DFT results

r2SCAN gives monoclinic LiCrW₂O₈ in P2 a magnetic moment of 0.0 μB per atom.

PBE predicts that C11b Cr₂Al in I4/mmm has a magnetic moment of 0.0 μB per atom.

r²SCAN+rVV10 gives cubic Li₃La₃Sb₄ in I4̄3d a magnetic moment of 0.0 μB per atom.

r2SCAN gives Ba4CaCu2O6(CO3) in Amm2 a magnetic moment of 0.0 μB per atom.

r²SCAN+rVV10 gives Cu2HgSiS4 in Pmn21 a magnetic moment of 0.0 μB per atom.

r2SCAN predicts that hexagonal Lu₃RhPd₂Sn₃ in P6̄2m has a magnetic moment of 0.0 μB per atom.

r²SCAN+rVV10 predicts that trigonal Cs₃CoFeO₅ in P3m1 has a magnetic moment of 0.0 μB per atom.

PBEsol predicts that tetragonal Li₂CrO₄ (lithium chromate) in I4̄2d has a magnetic moment of 0.0 μB per atom.

r²SCAN+rVV10 gives orthorhombic HoCuF₄ in Cmmm (remark: 4f moments left out) a magnetic moment of 0.0 μB per atom.

r2SCAN gives orthorhombic Ti₃O in Cmmm a magnetic moment of 0.0 μB per atom.

r2SCAN predicts that half-Heusler YAuSn has a magnetic moment of 0.0 μB per atom.

r²SCAN+rVV10 predicts that MoSbSe2 in P3m1 has a magnetic moment of 0.0 μB per atom.

r2SCAN gives monoclinic NbF₅ (niobium pentafluoride) in C2/m a magnetic moment of 0.0 μB per atom.

r2SCAN predicts that orthorhombic Mn₂RuPd₇Pt₂ in Cmmm has a magnetic moment of 1.2 μB per atom.

r2SCAN gives orthorhombic Co₂N (dicobalt nitride) in Pnnm a magnetic moment of 0.0 μB per atom.

r2SCAN gives Rb2CrTe2 in Ibam a magnetic moment of 0.8 μB per atom.

PBE predicts that Ca2MgTeO6 in P21/c has a magnetic moment of 0.0 μB per atom.

HSE06 predicts that CsLi4F5 in F-43m has a magnetic moment of 0.0 μB per atom.

r²SCAN+rVV10 predicts that CrO(OH) in Pnma has a magnetic moment of 0.0 μB per atom.

r²SCAN+rVV10 gives PbBr2 in P4/nmm a magnetic moment of 0.0 μB per atom.

r2SCAN gives Ba2NiSnO6 in Fm-3m a magnetic moment of 0.0 μB per atom.

HSE06 predicts that rhombohedral LiOsWO₆ in R3 has a magnetic moment of 0.0 μB per atom.

r²SCAN+rVV10 gives BaCr2Sb2 in I4/mmm a magnetic moment of 0.0 μB per atom.

r2SCAN predicts that hexagonal ThMnNi₄ in P6₃mc has a magnetic moment of 0.9 μB per atom.